FePt<sub>2</sub>Ti (space group I4/mmm); HSE12s; electronic density of states near the Fermi level (within about 0.2 eV): 0.283 states/eV per atom; spin polarisation in the vicinity of the Fermi level: -5.83 %; maximum local spin moment: 3.601 μB
AuBa<sub>4</sub>Co (space group C2/m); LDA (remark: doubtful: the average over energy may be far from the value at the Fermi level itself, and can even change the other way); electronic density of states near the Fermi level (within about 0.2 eV): 0.507 states/eV per atom
FePd2Al3 (space group P4/mmm); r²SCAN; electronic density of states near the Fermi level (within about 0.2 eV): 0.420 states/eV per atom; arithmetic mean of the Voigt and Reuss shear moduli: 75.05 GPa; Young's modulus (Voigt–Reuss–Hill average): 197.6 GPa; elastic constant C<sub>11</sub>: 275.2 GPa; elastic constant C<sub>12</sub>: 113.9 GPa; elastic constant C<sub>13</sub>: 158.8 GPa
NiPt<sub>2</sub>Ta (space group I4/mmm); rev-vdW-DF2; electronic density of states near the Fermi level (within about 0.2 eV): 0.426 states/eV per atom; average v<sub>F</sub>: 4.780 10⁵ m/s; total energy with respect to the Pmmn structure: 13.65 meV/atom
GeInP (space group P6<sub>3</sub>mc), (11-20) biaxial strain, ε = -4.5%; r²SCAN; electronic density of states near the Fermi level (within about 0.2 eV): 0.314 states/eV per atom
B<sub>4</sub>GaP<sub>2</sub>Sb<sub>3</sub> (space group R3m); PBEsol; electronic density of states near the Fermi level (within about 0.2 eV): 0.211 states/eV per atom
AsBa<sub>2</sub>CaN (space group P4/mmm), with the lattice vectors of Sr<sub>2</sub>CaNAs; MS2; electronic density of states near the Fermi level (within about 0.2 eV): 0.189 states/eV per atom
anti-CdI2-type OTi<sub>2</sub>, +0.5% axial strain in the [0001] direction; r²SCAN; electronic density of states near the Fermi level (within about 0.2 eV): 0.329 states/eV per atom; average v<sub>F</sub>: 4.192 10⁵ m/s; E(ε) − E(0): 0.293 meV/atom; tension-positive uniaxial stress: 1.580 GPa